Computed values

Ir2NiGa (P4/mmm); PET-OMat-S (machine-learned potential); softest optical mode frequency at q = 0 (negative if unstable): 54.72 cm-1
VRu3B (Pm-3m); SevenNet-0 (machine-learned potential) (remark: without LO-TO splitting); highest phonon wavenumber at q = 0 (without LO–TO splitting): 516 cm-1